Computed values

- Fe4As4SbP3 (Cm, monoclinic): HSE (remark: doubtful: it includes the strain energy of another functional's geometry) excess enthalpy over a mechanical mixture of P2/m FeAsP and P2/m FeAsSb -4.622 meV atom⁻¹